DFT results

| compound | case | theory | remark | mean bond length in cation layer 1 (counted from the surface, mean of both faces) [Å] | mean bond length in cation layer 2 (counted from the surface, mean of both faces) [Å] | mean bond length in cation layer 3 (counted from the surface, mean of both faces) [Å] | mean bond length in cation layer 4 (counted from the surface, mean of both faces) [Å] | mean bond length in cation layer 5 (counted from the surface, mean of both faces) [Å] |
|---|---|---|---|---|---|---|---|---|
| freestanding (001)-oriented brookite (Pbca) TiO2 film 10 cation layers thick | clean slab, indexed to a 9.2 × 5.4 × 5.1 Å bulk cell | r2SCAN+rVV10 | not checked against measurements | 1.836 | 1.915 | 1.941 | 1.942 | 1.943 |